{"formula": "aqueous cleavage of the Si-N bond of SiF3-NHSiH3 (a cluster model of silicon nitride) by water (helped by NH4⁺)", "case": "1 M etchant, 3 more waters treated explicitly, associative channel", "xc": "PBE0-D3(BJ)/SMD//B3LYP-D4", "remark": "this method missed its lab check; the change with temperature is unreliable; ωB97M-V's Si-N barriers are far below those from measured etch rates", "decadic logarithm of the Eyring–Polanyi rate per bond in s⁻¹ at 80 °C with etchant at 1 mol dm⁻³": 6.3}
{"formula": "aqueous cleavage of the Zn-O bond of Zn(OH)(H2O)2-OZn(OH)(H2O)2 (a cluster model of an oxide of In, Ga, Zn or Sn, such as IGZO or ITO) by HF with H3O⁺", "case": "reactants plus 3 explicit H2O, preformed etchant complex conc. 1 M, incoming group attaches to the metal first", "xc": "PBE0-D3(BJ)/SMD//B3LYP-D4", "remark": "this method missed its lab check; the change with temperature is unreliable; the metal has fewer neighbors than in many solids, so may react far more easily than its film; the metal may hold too few waters; ωB97M-V's barriers on metals are below measured ones; forms with a further bridge, which can be much lower, were left out", "log₁₀(k_TST/s⁻¹) per bond (80 °C, [preassociated etchant] = 1 M)": 8.3}
{"formula": "H₃PO₄-mediated Si–O bond scission in the SiO₂ model cluster Si(OH)F₂-OSiH₃ in water", "case": "1 M etchant, 3 more waters treated explicitly, associative channel", "xc": "DLPNO-CCSD(T)/CBS//B3LYP-D4 plus ωB97M-V/SMD solvation", "remark": "this method missed its lab check; the change with temperature is unreliable", "decadic logarithm of the Eyring–Polanyi rate per bond in s⁻¹ at 80 °C with etchant at 1 mol dm⁻³": 2.5, "decadic logarithm of the Eyring–Polanyi rate per bond in s⁻¹ at 160 °C with etchant at 1 mol dm⁻³": 2.5}
{"formula": "HBr-mediated Zr–O bond scission in the ZrO₂ model cluster Zr(OH)₃-OZr(OH)₃ in water", "case": "reactants plus 3 explicit H2O, preformed etchant complex conc. 1 M, incoming group attaches to the metal first", "xc": "r²SCAN-D4/SMD//B3LYP-D4", "remark": "this method missed its lab check; the change with temperature is unreliable; the metal has fewer neighbors than in many solids, so may react far more easily than its film; the metal may hold too few waters; ωB97M-V's barriers on metals are below measured ones; forms with a further bridge, which can be much lower, were left out", "log₁₀(k_TST/s⁻¹) per bond (80 °C, [preassociated etchant] = 1 M)": 6.0}